First-principles data

1. Mo4GaGeC2(11-20) in No. 187, 7.7 Å thin film: LDA D(E) averaged from about 0.2 eV below to about 0.2 eV above E_F 0.610 states/eV per atom
2. Mg7BiTe8 in P-4m2, far pair: PBEsol (remark: doubtful: the moment doesn't fit the electron count, so bands are partly filled on this k-mesh) net magnetic moment of the simulation cell (spin only) 1.75 μ_B, largest local spin magnetic moment μ_spin 0.282 μ_B
3. Ti4Ag3Au5 in Imm2: PET-OMat-S (machine-learned potential) bulk modulus K 112 GPa
4. TiRuSi(100) in No. 62, 9.0 Å thin film: r2SCAN surface energy σ 2.75 J m⁻²
5. CoTi2S4(001) in No. 12, 10.2 Å thin film: PBEsol vacuum work function 4.99 eV
6. Ba2Hf3O8 in No. 12: r2SCAN Hill shear modulus 43.05 GPa, Young's modulus (Voigt–Reuss–Hill average) 114.7 GPa, ν_VRH 0.333, polycrystalline longitudinal sound velocity 4.827 km s⁻¹, S-wave velocity of the polycrystalline material 2.418 km s⁻¹, Debye temperature from elastic constants 318.6 K
7. TaNb2N3 in No. 164, Bi substitutional on Nb (Bi(Nb)) (site 1 of 2), site fraction 1/16: optB88-vdW (remark: doubtful: it includes the strain energy of another functional's geometry) substitutional energy 7.00 eV
8. TaNb6Ru7 in C2/m: PBEsol Debye temperature from elastic constants 399.6 K
9. Ti3Pd3SiGe2 in No. 189: LDA (remark: doubtful: it includes the strain energy of another functional's geometry) enthalpy of mixing ΔH_mix from the P-62m end members TiPdGe and TiPdSi -12.78 meV/atom
10. ordered PbTe0.875Se0.125 in No. 42: PET-OMAD-S (machine-learned potential) S-wave velocity of the polycrystalline material 1.320 km s⁻¹, Debye temperature from elastic constants 137.1 K
11. Ni8Cu(110) in No. 139, 20.8 Å thin film: SOGGA vacuum work function 4.96 eV
12. TaWS2Se2, 2D slab: MS-PBEl D(E) averaged from about 0.4 eV below to about 0.4 eV above E_F 0.441 states/eV per atom
13. ordered Ga0.5Al0.5As in No. 156, neutral missing Ga atom (v(Ga)) (site 1 of 3), calculated in a cell of 48 atoms: PBEsol+D3(BJ) (remark: doubtful) net magnetic moment of the simulation cell (spin only) 0.992 μ_B
14. CdHg3ZnTe5 in Imm2, (100) surface, 9.1 Å film: PBEsol electron affinity 4.17 eV
15. Fr2LuAgBr6 in No. 225: DD-RSH-CAM computed largest eigenvalue gap in the neighborhood of the Fermi level 5.942 eV, computed gap between the highest occupied and lowest unoccupied levels 5.942 eV
16. Y2Sc3AlN6 in C2, neutral Al vacancy, 48-atom cell: HISS (remark: doubtful: the moment doesn't fit the electron count, so bands are partly filled on this k-mesh) computed largest eigenvalue gap in the neighborhood of the Fermi level 0.874 eV, computed gap between the highest occupied and lowest unoccupied levels 0.000 eV, net magnetic moment of the simulation cell (spin only) 2 μ_B, largest local spin magnetic moment μ_spin 0.703 μ_B
17. Y2ZnAl in No. 225: r2SCAN D(E) averaged from about 0.2 eV below to about 0.2 eV above E_F 0.549 states/eV per atom, mean carrier speed at the Fermi energy 4.227 10⁵ m/s
18. InGaSTe, neutral Te on the S site (Te(S)) in a sheet, calculated in a cell of 36 atoms: HSE06 computed largest eigenvalue gap in the neighborhood of the Fermi level 2.400 eV, computed gap between the highest occupied and lowest unoccupied levels 2.400 eV
19. Hf4MoPd in No. 123: PBEsol frequency of the lowest Γ-point optical mode (negative values denote imaginary frequencies) 37.64 cm^-1
20. Cd3Zn2S2Se3 in R3m: HSE06 computed minimum direct band gap 1.594 eV
21. Ca2AlNbO6 in No. 14, neutral missing Nb atom (v(Nb)), calculated in a cell of 40 atoms: HSE06 computed largest eigenvalue gap in the neighborhood of the Fermi level 2.340 eV, computed gap between the highest occupied and lowest unoccupied levels 0.312 eV, net magnetic moment of the simulation cell (spin only) 5 μ_B, largest local spin magnetic moment μ_spin 0.712 μ_B
22. RbMg4P2As in No. 123, neutral missing Mg atom (v(Mg)), calculated in a cell of 32 atoms: LDA computed largest eigenvalue gap in the neighborhood of the Fermi level 1.147 eV, computed gap between the highest occupied and lowest unoccupied levels 0.000 eV
23. ordered Hf0.25Ti0.75Zn in No. 123, neutral missing Hf atom (v(Hf)), calculated in a cell of 32 atoms: LDA largest local spin magnetic moment μ_spin 0.003 μ_B
24. ScZrRuGa in P4mm, (110) surface, 4.6 Å film: PBEsol (remark: doubtful) D(E) averaged from about 0.2 eV below to about 0.2 eV above E_F 0.916 states/eV per atom
25. La2MnPt3As4 in No. 115, neutral missing Pt atom (v(Pt)) (4-fold site), calculated in a cell of 30 atoms: PBEsol+DMFT (remark: not the ground state) highest long-lived on-site d-electron moment in the paramagnetic (PM) phase 3.459 μ_B, highest instantaneous on-site magnetic moment of the d electrons 3.619 μ_B
26. Hf2CSi in P63/mmc: LDA D(E) averaged from about 0.2 eV below to about 0.2 eV above E_F 0.334 states/eV per atom
27. La2RuRh3Si2P2 in No. 5: r2SCAN formation energy per atom -1.15 eV/atom
28. K4ZnSb2 in R-3m, Cu substituting for Zn, 1 in 4: r2SCAN net magnetic moment of the simulation cell (spin only) 1 μ_B, largest local spin magnetic moment μ_spin 0.116 μ_B
29. Ta2W(001) in No. 139, 14.6 Å thin film: r²SCAN+SOC D(E) averaged from about 0.2 eV below to about 0.2 eV above E_F 0.734 states/eV per atom
30. Mg2ZnO3(010) in No. 65, 19.1 Å thin film: rigid-ion Morse (force field) surface energy σ 1.07 J m⁻²
31. Cs2TlMnCl6, (110) film, about 8 Å thick (on the ordered crystal's own axes): HSE06 ionization energy 6.79 eV
32. NiAg4Al5 in No. 6, Si substitutional on Al (Si(Al)) (site 1 of 5), site fraction 1/20: PET-MAD-S 1.6 (machine-learned potential) substitutional energy 0.94 eV